Simulation summary

According to r2SCAN meta-GGA, cubic indium monoarsenide (InAs) (space group Pa-3) has a theoretical band gap of 0.00 eV. When InAs (sphalerite, F-43m) is measured, the band gap is 0.36 eV (at Γ).
According to DFT-LDA, cubic AlB3P4 (space group P-43m) (uniaxially strained by +1.5% along [111]) has a theoretical band gap of 0.76 eV.